Calculations on Os on Hf's site in monoclinic HfO2 (P21/c) (charge 0, spin 1, about C1 symmetry, nucleus: O with 1 Os at 1.94 Å and 2 Hf at 2.06 to 2.17 Å, 1.94 Å from the atom with the most spin) with DD-PBE0 on HSE06 geometries yield an isotropic ¹⁷O hyperfine constant A_iso of -3.63 MHz, an electron–nuclear dipolar coupling constant T for ¹⁷O (A∥ = A_iso + 2T) of -5.27 MHz, a ¹⁷O C_Q of -4.09 MHz and a spin-up minus spin-down electron count in the atom's Voronoi cell of 0.114 electrons.